First-principles data

According to DFT (PBEsol), SrTiO3 (P6_3/mmc) (biaxial ε∥ = +2.4%, (0001) plane) has a strain normal to the (0001) plane of -1.397 %.

According to DFT (PBE), Co10NiCu (P3m1) (biaxial ε∥ = +1.6%, (0001) plane) has a strain normal to the (0001) plane of -0.880 %.

At the DFT (PBEsol) level, ordered InGa0.5Al0.5O3 (R3) (biaxial ε∥ = -4.5%, (0001) plane) shows a strain normal to the (0001) plane of 3.967 %.

At the rVV10 level, Ge2Y2Te5 (P-3m1) (-0.75% biaxial strain in the (0001) plane) shows a strain normal to the (0001) plane of 0.572 %.

At the PBE+D3(BJ) level, WMo2ReS8 (P3m1) (biaxial ε∥ = +2.4%, (0001) plane) shows a strain normal to the (0001) plane of -0.989 %.

At the DFT (PBE) level, InGaNAs (R3m) (biaxial ε∥ = -1%, (0001) plane) shows a strain normal to the (0001) plane of 0.553 %.

At the DFT (PBEsol) level, ScIn3B3 (R3m) (biaxial ε∥ = +3%, (0001) plane) shows a strain normal to the (0001) plane of -2.402 %.